First-principles data

Formula	Space group	System	Method	Strain energy per atom [meV atom⁻¹]	Mean in-plane normal stress in the tension-positive convention [GPa]
InSiTe3	P-31m	(0001) plane strained biaxially by +1%	SevenNet-l3i5+D3(BJ) (machine-learned potential)	1.385	0.715